[DFT-PBEsol] IrRh4 in I4/m, no. 87: elastic modulus C33 = 504.1 GPa, elastic modulus C44 = 226.2 GPa, Poisson's ratio (Hill) = 0.251, v_L (polycrystal) = 6.191 km s⁻¹, shear sound speed (polycrystalline) = 3.568 km s⁻¹, Debye temperature derived from elastic moduli = 494.1 K
[DFT-HSE06] ScPt5As in P4/mmm, no. 123, constrained to the ScPt5P lattice: elastic modulus C33 = 389.2 GPa, elastic modulus C44 = 98.52 GPa, Poisson's ratio (Hill) = 0.331, v_L (polycrystal) = 4.848 km s⁻¹, shear sound speed (polycrystalline) = 2.435 km s⁻¹, Debye temperature derived from elastic moduli = 326.7 K
[DFT-PBEsol] Ni2PdIn2 in P3m1, no. 156: elastic modulus C33 = 248.5 GPa, elastic modulus C44 = 37.30 GPa, Poisson's ratio (Hill) = 0.353, v_L (polycrystal) = 4.454 km s⁻¹, shear sound speed (polycrystalline) = 2.121 km s⁻¹, Debye temperature derived from elastic moduli = 281.1 K
[DFT-PBEsol] Ba4BiO6 in R-3c, no. 167: elastic modulus C33 = 173.0 GPa, elastic modulus C44 = 34.58 GPa, Poisson's ratio (Hill) = 0.311, v_L (polycrystal) = 4.192 km s⁻¹, shear sound speed (polycrystalline) = 2.195 km s⁻¹, Debye temperature derived from elastic moduli = 276.0 K
[DFT-r2SCAN] YRhH6 in R-3m, no. 166: elastic modulus C33 = 135.6 GPa, elastic modulus C44 = 37.71 GPa, Poisson's ratio (Hill) = 0.254, v_L (polycrystal) = 5.410 km s⁻¹, shear sound speed (polycrystalline) = 3.109 km s⁻¹, Debye temperature derived from elastic moduli = 509.7 K
[PBEsol+D3(BJ)] LiS in P63/mmc, no. 194: elastic modulus C33 = 125.5 GPa, elastic modulus C44 = 19.97 GPa, Poisson's ratio (Hill) = 0.270, v_L (polycrystal) = 6.067 km s⁻¹, shear sound speed (polycrystalline) = 3.407 km s⁻¹, Debye temperature derived from elastic moduli = 456.2 K
[HISS] Ti4AlC2O in P-6m2, no. 187: elastic modulus C33 = 403.7 GPa, elastic modulus C44 = 138.3 GPa, Poisson's ratio (Hill) = 0.185, v_L (polycrystal) = 9.358 km s⁻¹, shear sound speed (polycrystalline) = 5.818 km s⁻¹, Debye temperature derived from elastic moduli = 844.1 K
[DFT-PBEsol] LaInSeTe in R3m, no. 160: elastic modulus C33 = 50.86 GPa, elastic modulus C44 = 24.60 GPa, Poisson's ratio (Hill) = 0.273, v_L (polycrystal) = 3.113 km s⁻¹, shear sound speed (polycrystalline) = 1.740 km s⁻¹, Debye temperature derived from elastic moduli = 180.3 K
[DFT-r2SCAN] La2Pd2In in P4/mbm, no. 127: elastic modulus C33 = 107.1 GPa, elastic modulus C44 = 35.13 GPa, Poisson's ratio (Hill) = 0.333, v_L (polycrystal) = 3.734 km s⁻¹, shear sound speed (polycrystalline) = 1.868 km s⁻¹, Debye temperature derived from elastic moduli = 213.7 K
[DFT-HSE06] TaCo4Al5 in P4/mmm, no. 123: elastic modulus C33 = 315.1 GPa, elastic modulus C44 = 157.3 GPa, Poisson's ratio (Hill) = 0.214, v_L (polycrystal) = 7.040 km s⁻¹, shear sound speed (polycrystalline) = 4.246 km s⁻¹, Debye temperature derived from elastic moduli = 607.7 K
[DFT-PBEsol] Pd5Cu3 in I4mm, no. 107, constrained to the Ag5Cu3 lattice: elastic modulus C33 = 135.3 GPa, elastic modulus C44 = 64.84 GPa, Poisson's ratio (Hill) = 0.340, v_L (polycrystal) = 4.028 km s⁻¹
[DFT-r2SCAN] Sc3Cd2In in P4/mmm, no. 123: elastic modulus C33 = 86.64 GPa, elastic modulus C44 = 64.12 GPa, Poisson's ratio (Hill) = 0.311
[DFT-HSE06] SrCu2GeSb2 in P-3m1, no. 164, constrained to the SrCu2SnSb2 lattice: elastic modulus C33 = 40.14 GPa, elastic modulus C44 = 17.64 GPa, Poisson's ratio (Hill) = 0.293, v_L (polycrystal) = 3.373 km s⁻¹, shear sound speed (polycrystalline) = 1.825 km s⁻¹, Debye temperature derived from elastic moduli = 207.4 K
[DFT-HSE06] Ca2MgGeN in P4/mmm (remark: doubtful): elastic modulus C33 = 146.9 GPa
[rev-vdW-DF2] LaZnGe in P63/mmc, no. 194: elastic modulus C33 = 105.6 GPa, elastic modulus C44 = 55.47 GPa, Poisson's ratio (Hill) = 0.206, v_L (polycrystal) = 4.666 km s⁻¹, shear sound speed (polycrystalline) = 2.840 km s⁻¹, Debye temperature derived from elastic moduli = 326.4 K
[DFT-PBEsol] Ga4B3N7 in R3m, no. 160: elastic modulus C33 = 617.7 GPa, elastic modulus C44 = 112.0 GPa, Poisson's ratio (Hill) = 0.302, Vickers hardness (empirical model) = 16.12 GPa, v_L (polycrystal) = 8.348 km s⁻¹, shear sound speed (polycrystalline) = 4.443 km s⁻¹
[DFT-r2SCAN] Ba2RuZnN in P4/mmm, no. 123: elastic modulus C33 = 269.3 GPa, elastic modulus C44 = 20.55 GPa, Poisson's ratio (Hill) = 0.287, v_L (polycrystal) = 4.063 km s⁻¹, shear sound speed (polycrystalline) = 2.221 km s⁻¹, Debye temperature derived from elastic moduli = 251.6 K
[DFT-r2SCAN] BeAg2PbS4 in I-42m, no. 121: elastic modulus C33 = 89.18 GPa, elastic modulus C44 = 24.71 GPa, Poisson's ratio (Hill) = 0.366, v_L (polycrystal) = 4.056 km s⁻¹, shear sound speed (polycrystalline) = 1.865 km s⁻¹, Debye temperature derived from elastic moduli = 223.8 K
[DFT-HSE06] KYO2 in P63/mmc, at 10 GPa: elastic modulus C33 = 201.6 GPa, elastic modulus C44 = 50.02 GPa, Poisson's ratio (Hill) = 0.282, v_L (polycrystal) = 6.934 km s⁻¹, shear sound speed (polycrystalline) = 3.818 km s⁻¹, Debye temperature derived from elastic moduli = 518.5 K
[DFT-HSE06] Sc2CuIn3 in P3m1: elastic modulus C33 = 110.4 GPa, elastic modulus C44 = 52.87 GPa, Poisson's ratio (Hill) = 0.242, v_L (polycrystal) = 4.569 km s⁻¹, shear sound speed (polycrystalline) = 2.667 km s⁻¹, Debye temperature derived from elastic moduli = 316.9 K
[DFT-PBEsol] TaW6Ru in P4/mmm, no. 123: elastic modulus C33 = 470.3 GPa, elastic modulus C44 = 133.7 GPa, Poisson's ratio (Hill) = 0.315, v_L (polycrystal) = 5.105 km s⁻¹, shear sound speed (polycrystalline) = 2.653 km s⁻¹, Debye temperature derived from elastic moduli = 353.4 K
[DFT-PBEsol] CuTa2Sb3 in P-4m2, no. 115: elastic modulus C33 = 263.8 GPa, elastic modulus C44 = 85.93 GPa, Poisson's ratio (Hill) = 0.261, v_L (polycrystal) = 4.679 km s⁻¹, shear sound speed (polycrystalline) = 2.662 km s⁻¹, Debye temperature derived from elastic moduli = 328.8 K
[DFT-PBEsol] Ni4SnSb in P4mm, no. 99: elastic modulus C33 = 271.1 GPa, elastic modulus C44 = 48.31 GPa, Poisson's ratio (Hill) = 0.346, v_L (polycrystal) = 4.899 km s⁻¹, shear sound speed (polycrystalline) = 2.375 km s⁻¹, Debye temperature derived from elastic moduli = 329.7 K
[DFT-PBEsol] CaYPTe in R3m: elastic modulus C33 = 99.44 GPa, elastic modulus C44 = 46.11 GPa, Poisson's ratio (Hill) = 0.228, v_L (polycrystal) = 4.982 km s⁻¹, shear sound speed (polycrystalline) = 2.956 km s⁻¹, Debye temperature derived from elastic moduli = 327.7 K